{"formula": "vacancy-compensated Al-doped Pca2₁ ZrO2, Al on 12.5% of cation sites and vacancies on 3.12% of O sites", "case": "(111) film, +2% epitaxial strain, one Zr28Al4O62 SQS supercell", "xc": "r2SCAN+rVV10", "remark": "not checked against measurements; the polar phase is strongly distorted", "unit-cell parameter a [angstrom]": 5.266, "b-axis lattice parameter [angstrom]": 5.041, "lattice constant c [angstrom]": 5.111}
{"formula": "layered hexagonal GaN co-doped with 6.25 cat% Mg and 2.08 cat% W, held flat", "case": "zero stress, one Ga44Mg3WN48 special quasirandom structure (SQS)", "xc": "DFT-r2SCAN", "remark": "not checked against measurements", "unit-cell parameter a [angstrom]": 3.323, "lattice constant c [angstrom]": 4.708}
{"formula": "Zn+W co-substituted GaN in the zinc blende structure (cation site fractions: Zn 12.5%, W 4.17%)", "case": "zero stress, one Ga40Zn6W2N48 special quasirandom structure (SQS)", "xc": "DFT-PBEsol", "remark": "not checked against measurements", "unit-cell parameter a [angstrom]": 4.524}
{"formula": "layered hexagonal AlN co-doped with 8.33 cat% Zn and 8.33 cat% Zr, held flat", "case": "lattice-matched in plane to wurtzite (0001), biaxially strained by -1%, one SQS supercell (Al40Zn4Zr4N48)", "xc": "DFT (LDA)", "remark": "not checked against measurements", "unit-cell parameter a [angstrom]": 3.115, "lattice constant c [angstrom]": 4.546}
{"formula": "NaCl-type Zn0.67Mg0.33O with Be substituting 4.17% of the cations", "case": "zero stress, one Zn30Mg16Be2O48 special quasirandom structure (SQS)", "xc": "DFT (LDA)", "remark": "not checked against measurements", "unit-cell parameter a [angstrom]": 4.190}
{"formula": "layered hexagonal AlN co-doped with 8.33 cat% Mg and 8.33 cat% Hf, held flat", "case": "lattice-matched in plane to wurtzite (0001), biaxially strained by -2%, one SQS supercell (Al40Mg4Hf4N48)", "xc": "DFT (LDA)", "remark": "not checked against measurements", "unit-cell parameter a [angstrom]": 3.092, "lattice constant c [angstrom]": 4.526}
{"formula": "vacancy-compensated Mg-doped Pca2₁ Hf0.25Zr0.75O2, Mg on 6.25% of cation sites and vacancies on 3.12% of O sites", "case": "zero stress, one Zr23Hf7Mg2O62 special quasirandom structure (SQS)", "xc": "DFT-PBEsol", "remark": "not checked against measurements", "unit-cell parameter a [angstrom]": 5.219, "b-axis lattice parameter [angstrom]": 5.049, "lattice constant c [angstrom]": 5.080}
{"formula": "Mg+Sn co-substituted rocksalt GaN (cation-site fractions: 25% Mg, 25% Sn)", "case": "zero stress, one Ga24Mg12Sn12N48 special quasirandom structure (SQS)", "xc": "DFT-PBEsol", "remark": "not checked against measurements", "unit-cell parameter a [angstrom]": 4.361}